DFT results

monoclinic Mg4ZnSe5 (magnesium zinc selenide) (P21, No. 4), (301) surface plane
functional: r2SCAN meta-GGA
surface energy: 0.5 J/m^2